{"compound": "ordered Sc₀.₅Al₀.₅N", "space_group": "P4̄m2, no. 115", "method": "PET-MAD-S 1.6 (machine-learned potential)", "volume [Å³ per atom]": 12.4}
{"compound": "rock-salt cesium bromide", "method": "GGA-PBEsol", "volume [Å³ per atom]": 46.7}